Calculations on AgBiF7 (space group Imma) with r2SCAN+rVV10 yield an enthalpy of formation of -1.8 eV atom⁻¹.

Calculations on BiAlPoTe4 (space group I-4) with r2SCAN+rVV10 yield a net spin moment of 0.0 Bohr magnetons per atom.

Calculations on orthorhombic perovskite GdGaO3 with r²SCAN yield a calculated density of 8.14 g/cm^3, a decomposition energy (negative if stable) of 24 meV/atom and an E_coh per atom of 6.01 eV atom⁻¹.

Calculations on double perovskite Cs2NaScBr6 (space group Fm-3m) with r²SCAN yield a modulus of rigidity (G) of 11 GPa and a Young's modulus of 28 GPa.

Calculations on NaVO2 (space group I4_1/amd) with r2SCAN+U yield a degree of spin polarisation of a current flowing in the best direction of 0.0 %, a maximal altermagnetic spin-splitting energy of 0.00 eV, a mean altermagnetic spin-splitting energy ⟨ΔE⟩ of 0.000 eV and a stabilization energy of the best altermagnetic state over the best non-altermagnetic state of -0.5 meV per magnetic atom.

With r²SCAN, we obtain for Mg3Co2H12 (space group P-4m2) a V/N of 7 A^3/atom.

With r²SCAN, we obtain for Y3Al(221) (space group Pm-3m) a vacuum work function of 3.0 eV.

Calculations on Cs2SbBrCl6 (space group Fm-3m) with r2SCAN+rVV10 yield a V/N of 34 A^3/atom.